## KGdCu2As2 (P-3m1)
DFT (r2SCAN) results
net magnetic moment: 1.17 μB/atom

## Ba$_{2}$AgFeO$_{4}$ (P4/mmm)
DFT (r2SCAN) results
net magnetic moment: 0.00 μB/atom

## NaSb$_{3}$O$_{8}$ (P2)
DFT (LDA) results
net magnetic moment: 0.00 μB/atom

## LiBaN (P42/mmc)
DFT (r2SCAN) results
net magnetic moment: 0.00 μB/atom

## MnBr3 (Fddd)
r2SCAN+rVV10 results
net magnetic moment: 0.00 μB/atom

## ZrTaN (P4/nmm)
DFT (r2SCAN) results
net magnetic moment: 0.00 μB/atom

## ThNi$_{4}$Pt (Cmmm)
DFT (r2SCAN) results
net magnetic moment: 0.23 μB/atom

## double perovskite Sr$_{2}$AlTaO$_{6}$
hybrid DFT (HSE06) results
net magnetic moment: 0.00 μB/atom

## La$_{2}$TmMg (Fm$\bar{3}$m)
DFT (PBE) results
remark: 4f moments left out
net magnetic moment: 0.00 μB/atom

## Sr2RhH5 (I4mm)
DFT (r2SCAN) results
net magnetic moment: 0.00 μB/atom

## RbPd2Bi (R-3m)
DFT (r2SCAN) results
net magnetic moment: 0.00 μB/atom

## LiNdO2 (P-4m2)
DFT (r2SCAN) results
remark: 4f moments left out
net magnetic moment: 0.00 μB/atom

## Mn(BF$_{4}$)F (C2/c)
r2SCAN+U results
net magnetic moment: 0.00 μB/atom

## Pb$_{2}$ReTcO$_{6}$ (Fm$\bar{3}$m)
DFT (r2SCAN) results
net magnetic moment: 0.00 μB/atom

## Rb$_{2}$NaLaSb$_{2}$ (Ibam)
DFT (r2SCAN) results
net magnetic moment: 0.00 μB/atom

## RbLuS$_{2}$ (R$\bar{3}$m)
DFT (r2SCAN) results
net magnetic moment: 0.00 μB/atom

## NbFe$_{6}$Au$_{2}$Ge$_{4}$ (P6/mmm)
DFT (r2SCAN) results
net magnetic moment: 0.00 μB/atom

## VBr$_{3}$ (C2/c)
r2SCAN+U+rVV10 results
net magnetic moment: 0.00 μB/atom

## UOF$_{2}$ (Cmcm)
r2SCAN+rVV10 results
remark: the magnetic order is undecided
net magnetic moment: 0.50 μB/atom

## PdCl$_{2}$ (C2/c)
HSE06+D3 results
net magnetic moment: 0.00 μB/atom

## Li$_{2}$RaCoO$_{4}$ (I$\bar{4}$2m)
r2SCAN+U results
net magnetic moment: 0.62 μB/atom

## CdInGaTe$_{4}$ (I$\bar{4}$)
HSE06+D3 results
net magnetic moment: 0.00 μB/atom

## KCaP (P4/nmm)
HSEsol results
net magnetic moment: 0.00 μB/atom

## Cs2KRhBr6 (P21/c)
DFT (PBE) results
net magnetic moment: 0.00 μB/atom